| compound | system | method | remark | result |
|---|---|---|---|---|
| SiOCH, modeled as methylated amorphous SiO$_{2}$ with 2.8 Si-CH$_{3}$ and 1.4 OH per nm² | reaction OH* + MeSO3H → O3SMe* + H2O (MeSO3H = methanesulfonic acid), simulation cell cross-section 1.45 nm² | rev-vdW-DF2//r2SCAN+rVV10 | not checked against measurements; one patch of a glass that a learned potential made; the slab may have a lower form | reaction energy (from the separated reactants to the adsorbed products) -0.56 eV; reaction energy (from the separated reactants to the separated products) -0.19 eV; desorption energy of the gaseous product 0.38 eV |
| the reaction Hacac* → acac* + H* on Co(0001) | Hacac: acetylacetone (enol), acac: acetylacetonate | optB88-vdW//rev-vdW-DF2 | not checked against measurements | reaction energy (each species adsorbed separately) -0.68 eV |
| N$_{2}$(ads) → 2 N(ads) on Mo(110) with 23.2 preadsorbed B atoms per nm² | cell cross-section 1.12 nm^2 | r2SCAN+rVV10//rev-vdW-DF2 | not checked against measurements | reaction energy (each species adsorbed separately) -2.36 eV |
| reaction Mo(N(CH3)2)3(NH)* + H* → Mo(N(CH3)2)2(NH)* + HN(CH3)2* on Mo/N-terminated β-Mo2N(001) | - | r2SCAN+rVV10//rev-vdW-DF2 | this method puts whole depositions too far uphill | reaction energy (each species adsorbed separately) 0.05 eV |